Calculated properties

Task: estimate the BEEF-vdW on rescaled rev-vdW-DF2 geometries result for Pd on one Ti site 0.2 Å below the TiN(100) surface (remark: the same calculation in rev-vdW-DF2 missed its lab check on pure metals).
Answer: formation energy of substitutional Pd on the Ti site (referenced to the elemental solids) 4.46 eV and seg. energy (ref. like site at depth 4.2 Å, negative favors this site) -1.59 eV

Task: estimate the HSE06-D3(BJ)//r2SCAN+rVV10 result for the reaction Ga(CH3)3(g) → Ga(CH3)2* + CH3* (dissociative adsorption; Ga(CH3)2 goes to the N atom and CH3 to the Ga atom) at two top atoms that face each other across a trough (bare Ga and bare N) on clean GaN(10-10) (1.32 nm² cell) (remark: r2SCAN+rVV10 missed its lab check on barriers).
Answer: activation barrier from the adsorbed state 0.02 eV, ETS relative to separated reactants -1.77 eV and Ea,rev 0.35 eV

Q: What does ωB97M-V//ωB97X-D3(BJ) give for gaseous SiF3(iPr-amd) (name: (N,N'-diisopropylacetamidinato)trifluorosilane)?
A: The proportion of N 2p character in the vertically ionised molecular orbital is 82 %, the proportion of C 2p character in the vertically ionised molecular orbital is 11 % and the root-mean-square radius of the orbital emptied on vertical ionisation is 1.9 Å.

Q: What does HSE06 give for Ta on Ga's site in zinc-blende GaAs (space group F-43m) (charge +2) (remark: from a small supercell, whose images affect the defect strongly)?
A: The d_Ta–As (4 nearest As) is 2.48 Å and the longitudinal force constant ΦL(Ta–As) for the 4 As atoms nearest to Ta is 10.0 eV/Å².

Task: estimate the PBEsol result for the band of the Hf-Cl stretch of Cl bonded to Hf (mixed with the motion of the slab's own bonds; the lower in wavenumber of 2 such; 2 modes per cell) at the reacting site after the step HfCl4 → HfCl3* + Cl* on bare Si(100), with buckled dimers (p(2×2)) (1.2 nm² cell) (remark: not checked against measurements; the product may have lower forms; less sure, as it couples to atoms that were held).
Answer: infrared intensity per cell for polarization perpendicular to the surface 1.3 km/mol

Q: What does r2SCAN with semicore states give for an O atom (bonded to 2 In and 1 Ga at 1.90 to 2.11 Å) in amorphous In-Ga-Zn oxide (In:Ga:Zn = 3:1:1) (defect-free, quenched sample 8) (remark: such values missed their lab check; a learned potential made the glass)?
A: The C_Q(¹⁷O) is 4.98 MHz.

Task: estimate the RPBE result for manganese at the coincidence-lattice interface of iridium (111) with the nitrogen-terminated (111) face of TiN (solute coverage 1 atom per 1.02 nm², 16:13 coincidence cell, 13.9° rotation, TiN strained 0.8% and 0.8%) (remark: not checked against measurements; an idealized interface, with no sites tried inside the TiN).
Answer: impurity segregation energy from substitutional solution in bulk iridium, energetically most favourable site (negative if bound) -0.61 eV

Q: What does ωB97X-D3(BJ) give for the product complex of the gas-phase protolysis Ir(Me-amd)(CO)2 + HCOOH → Ir(HCOO)(CO)2 + HMe-amd (singlet; HMe-amd: N,N'-dimethylacetamidine, Me-amd: N,N'-dimethylacetamidinate)?
A: The d(H–N) for the bond formed by the reaction is 1.02 Å and the Mayer bond order of the H–N bond formed in the reaction is 0.91.

Task: estimate the HSE06 result for the (V_In + Ga_In) complex in bixbyite In2O3 (space group Ia-3) (most stable geometry for each charge state) (remark: not checked against measurements).
Answer: relaxation volume of the defect with charge -1, electron chemical potential at the VBM -7.7 Å³, trace of the relaxation volume tensor for q = -1, EF at the CBM -13.6 Å³, biaxial strain coefficient of the defect formation energy ((001) plane, tensile positive), lowest value over all orientations, charge state -1, Fermi energy at the valence-band edge 32 meV/%, (dE_f/dε_∥)_max over orientations, (001) biaxial strain, tension positive, q = -1, EF = E_VBM 172 meV/%, minimum ∂E_form/∂ε over orientations, uniaxial tension along [110] with lateral relaxation, charge state -1, Fermi level at Ev 1 meV/% and maximum strain derivative of the defect formation energy over orientations, uniaxial tension along [110], charge state -1, Fermi level at the VBM 108 meV/%

Task: estimate the HSE06 result for a Zn_In center in Al1 In1 P2 (space group P-4m2) (remark: may be too deep; not checked against measurements).
Answer: (0/-) defect level above the top of the valence band 0.24 eV and (0/-) defect level below the bottom of the conduction band 2.03 eV

Q: What does RPBE ΔSCF on r2SCAN+rVV10 geometries give for a C atom (in CO; bonded to O, and to Pt of the surface) of reacted Mo(CO)6 (split into C5MoO5 (on Pt) and CO (on Pt)) on bare Pt(111) (coverage 0.94 per nm²) (remark: its lab check passed, but had no case like this; other products may be lower)?
A: The C 1s binding energy (referenced to the Fermi level, calibrated to one measured line) is 286.43 eV.

Task: estimate the RPBE on r2SCAN geometries result for Cr dissolved in Ni1 Si2 (space group Fm-3m) (chemical-potential range limited by precipitation of the pure elements or by vacancies forming spontaneously, without other compounds as competing phases) (remark: not checked against measurements).
Answer: equilibrium activation energy for diffusion by the interstitial mechanism, relative to its most stable site (Ni-rich limit) 4.31 eV and equilibrium activation energy for diffusion by the interstitial mechanism, relative to its most stable site (Si-rich limit) 4.37 eV

Task: estimate the r2SCAN+rVV10//rev-vdW-DF2 result for the reaction AlH(CH3)2* → AlH(CH3)* + CH3* on Al/Ni-terminated NiAl(110) precovered with 2.4 (Cp) per nm² (1.64 nm² cell) (remark: the same calculation in rev-vdW-DF2 missed its lab check on clean surfaces' barriers; the search may have missed a lower arrangement of the layer; the clean surface's cell may differ in width).
Answer: change in transition-state energy from the clean surface, with both energies relative to the gas 0.36 eV

Task: estimate the r2SCAN result for the (O_i + Zr_Si) complex in quartz (SiO2) (space group P3221) (total magnetic moment 1 μB for q = +1 and 0 μB for q = 0) (remark: it has rearranged away from the named sites; one vibration describes it poorly; from an extrapolated curve; such barriers missed their lab check, and real ones can be far lower).
Answer: Marcus electron-capture barrier, q = +1 1.65 eV, classical barrier for hole capture at charge state 0 (configuration-coordinate diagram) 0.21 eV and hole capture barrier from Marcus theory (initial charge state 0) 0.23 eV

Q: What does r2SCAN give for Si3Ge (P-4m2) with Bi on 3.12% of the Ge sites (3.8×10²⁰ cm⁻³) (ordered alloy, periodic array of neutral dopants, at the undoped r2SCAN lattice) (remark: the same calculation in HSE06 missed its lab check)?
A: The SOC-induced change in the optical effective mass (undoped host, rigid-band approximation, same electron concentration) is 0.0 %.

Task: estimate the HISS result for near-interface N_O in an a-Al2O3/a-InGa3Zn2O8 stack (d = 6.3 Å from interface 1 into a-InGa3Zn2O8, first shell 1 Ga / 2 In / 1 Zn) (remark: one site in one model; a metastable level in HSE06; the same calculation in HSE06 missed its lab check).
Answer: defect level (0/-1) above EV of a-InGa3Zn2O8 2.50 eV

Task: estimate the rev-vdW-DF2 result for SiH2I adsorbed on the Si-terminated (011) surface of MnP-type RhSi (axes b < a < c) with 20.2 Rh per nm² adsorbed beforehand (lateral cell area: 1.58 nm²) (remark: an adsorbed state may be short-lived).
Answer: smallest bond length between Si of the adsorbate and Rh of the surface 2.25 Å, smallest bond length between H of the adsorbate and Rh of the surface 1.71 Å, smallest bond length between I of the adsorbate and Rh of the surface 2.66 Å, maximum Si-H bond length within the adsorbate 1.73 Å and Si–I bond distance in the adsorbate 2.64 Å

Q: What does PBEsol on rescaled r2SCAN geometries give for an excess chlorine atom in a-Ti42C17N41 (one supercell, at the highest saddle point of the lowest-barrier percolating path, neighbors C 1.89, Ti 2.39, Ti 2.48, Ti 2.63, Ti 2.98, Ti 3.04 Å, no zero-point energy) (remark: not checked against measurements; the glass itself settled at a saddle, which makes this unsure; for H in metallic glasses such barriers are mostly above the measured ones; a learned potential made the glass)?
A: The activation energy for permeation per atom relative to Cl2 gas is 2.72 eV and the activation energy of the diffusion coefficient is 4.20 eV.

Q: What does LAK ΔSCF on r2SCAN geometries give for an In atom (with a share of the trapped electrons; neighbours O at 2.11, 2.16, 2.23 and 2.54 Å; nearest metal In at 2.87 Å; 1.7 Å from the defect) at an O vacancy (charge 0; the missing O was bonded to 3 In; nearest metals In at 1.7 Å, In at 2.1 Å, In at 3.4 Å, In at 3.6 Å and In at 3.8 Å) in a-In-Zn-O (cation ratio In:Zn = 2:1) (remark: not checked against measurements; a learned potential made the glass; it may ionize in a larger cell)?
A: The In 3d chemical shift in binding energy, referenced to the average of all In sites in the defect-free film is -0.54 eV.

Q: What does ωB97X-D3(BJ) give for the gas-phase protolysis SiH(N(CH3)2)3 + HI → SiHI(N(CH3)2)2 + HN(CH3)2?
A: The distance between the newly bonded Si and I atoms in the first product is 2.46 Å, the MBO(Si–I) for the new bond in the first product is 1.06, the Hirshfeld stockholder charge on the first product's silicon atom is 0.37 e, the d(H–N) of the new bond in the second product is 1.01 Å and the BO_Mayer(H–N) of the new bond in product 2 is 0.98.

Q: What does r2SCAN + Landauer transport give for the Mo-Mo contact between bcc (001) faces with interfacial C at 6.7 at/nm² (bottom-to-top order, close-packed directions parallel) (remark: this method missed its lab check on sharp joins of pure metals; an idealized interface; a lower electronic state may exist; it has moments that may be an artifact)?
A: The resistance-area product is 0.948 fΩ m², the average electron reflection coefficient is 54.1 % and the Landauer G/A is 0.5707 ×10¹⁵ S/m².

Task: estimate the PBEsol on r2SCAN+rVV10 geometries result for a shorted capacitor of polar (Pca21) ZrO2 (001) between Ti-ended TiN(111) electrodes (8 cation planes thick, rock-salt TiN strained to fit the film, abrupt single-domain model, polarization counted from cubic fluorite, with 1/2 O added and 1/2 H added for each outermost cation at its top interface, polarized away from the top interface) (remark: not checked against measurements; a band edge is near the Fermi level in r2SCAN+rVV10, so carriers may spill into the film).
Answer: internal electric field along the film normal (positive along the polarization) -2.7 MV/cm

Task: estimate the PBEsol result for a random distribution of Co on the Al sublattice of Al (space group Fm-3m) (defect-to-lattice-site ratio 12.0:100, initial spin moments aligned parallel).
Answer: shortest Co–Co distance 2.79 Å, shortest Co–Al distance 2.41 Å and shortest Al–Al distance 2.52 Å

Task: estimate the LAK with a full core hole on r2SCAN geometries result for an O atom (of a hydroxyl; neighbours Zn at 2.03 Å (which has 4 O), Zn at 2.07 Å (4 O), In at 2.33 Å (6 O); H at 0.965 Å; 0.97 Å from the defect) at interstitial H (charge +1; as a hydroxyl; nearest metals Zn at 2.6 Å, Zn at 2.6 Å, Zn at 2.7 Å, In at 2.9 Å and Ga at 3.1 Å) in a-InGaZnO4 cooled at a rate of 270 × 10¹² K/s (remark: such values missed their lab check; a learned potential made the glass).
Answer: O K-edge XAS onset shift vs. the same atom in the defect-free structure 1.08 eV and shift in the center of gravity of the O K-edge absorption relative to the same atom without the defect 0.67 eV

Task: estimate the harmonic transition-state theory on rev-vdW-DF2 result for the elementary step CH3CH2I* → CH3CHI* + H* on CO-covered Rh(111) with 9.9 preadsorbed CO per nm² (lateral cell area: 1.01 nm²) (remark: this method missed its lab check on clean surfaces' barriers).
Answer: log10(k1/s⁻¹), forward step, T = 200 °C 0.1, log10(k1/s⁻¹), forward step, T = 300 °C 2.1, log10(k1/s⁻¹), forward step, T = 400 °C 3.6 and log10 of the reactive sticking coefficient at 300 °C, neglecting site blocking by the layer -7.5

Task: estimate the binary-encounter-Bethe (BEB) theory on G0W0 levels//ωB97X-D3(BJ) result for gaseous c-C4F8O (name: octafluorotetrahydrofuran) (remark: not checked against measurements).
Answer: total electron-impact ionization cross section at 15 eV 0.102 Å², total electron-impact ionization cross section at 20 eV 1.51 Å², total electron-impact ionization cross section at 30 eV 6.09 Å², total electron-impact ionization cross section at 50 eV 11.8 Å², total electron-impact ionization cross section at 70 eV 14.4 Å² and total electron-impact ionization cross section at 100 eV 15.7 Å²

Q: What does ωB97M-V//ωB97X-D3(BJ) give for the metathesis reaction WH2Br3 + AlH3 → WH3Br2 + AlH2Br in the gas phase (remark: not checked against measurements; the saddle lies below the separated products; strong spin-orbit coupling is left out)?
A: The enthalpic barrier at 298 K from infinitely separated reactants along the doublet reaction path is -101.8 kJ/mol.

Task: estimate the LAK on r2SCAN geometries result for a Ga atom (neighbours O at 1.78, 1.82 and 1.83 Å; nearest metal Zn at 2.65 Å; 1.9 Å from the defect) at an O vacancy with one H 4.2 Å away (charge 0; as H on metal; the missing O was bonded to 2 In and 1 Ga; the metals nearest to the vacant site are Ga at 1.9 Å, Zn at 1.9 Å, Zn at 2.3 Å, In at 3.1 Å and Ga at 3.8 Å) in amorphous indium gallium zinc oxide with an atomic ratio of In:Ga:Zn = 1:3:2 (remark: a learned potential made the glass; this form is never the stable one in HSE06).
Answer: s-projected atomic spin population (PAW sphere) 0.030 electrons, p component of the local spin magnetization in the PAW sphere 0.049 electrons and d-orbital spin population in the atom's PAW sphere 0.016 electrons

Task: estimate the r2SCAN on HSE06 geometries result for the (V_O + Hf_Al) complex in corundum (Al2O3) (charge 0, spin 1/2, about C1 symmetry, nucleus: Al with 5 O at 1.88 to 2.02 Å, 2.91 Å from the atom with the most spin) (remark: the isotropic part lacks core polarization).
Answer: ²⁷Al isotropic hyperfine coupling constant 179 MHz and ²⁷Al dipolar hyperfine coupling b (A∥ = a_iso + 2b) 10.5 MHz

Task: estimate the HSE06 result for the (F_O + As_Ge) complex in rutile GeO2 (space group P42/mnm) (charge +1, spin 1/2, about Cs symmetry, nucleus: O with 2 Ge at 1.88 to 1.89 Å and 1 As at 1.93 Å, 1.93 Å from the atom with the most spin, mean of 2 alike) (remark: this charge is never the stable one).
Answer: integrated p spin density inside the atomic PAW sphere 0.076 electrons

Q: What does TASK give for N_O near the Al2O3/GaN(0001) interface (1.8 Å from the N-face GaN (000-1) interface (interface 2) into the amorphous Al2O3, bonded to 3 Al) (remark: one site in one model; includes a wider rearrangement of the stack; the same calculation in HSE06 missed its lab check)?
A: The spacing of the (q/q−1) and (q+1/q) charge transition levels, U_eff = ε(q/q−1) − ε(q+1/q), at q = +2 is 0.91 eV and the spacing of the (q/q−1) and (q+1/q) charge transition levels, U_eff = ε(q/q−1) − ε(q+1/q), at q = +1 is -0.21 eV.

Q: What does LC-ωPBE-D3(BJ)/SMD//B3LYP-D4 give for the aqueous cleavage of the Si-O bond of Si(OH)F2-OH by water (3 further explicit waters, in pure water, associative path) (remark: this method missed its lab check; the change with temperature is unreliable)?
A: The decadic logarithm of the Eyring–Polanyi rate per bond in s⁻¹ at 80 °C in neat water is 7.1 and the decadic logarithm of the Eyring–Polanyi rate per bond in s⁻¹ at 160 °C in neat water is 6.7.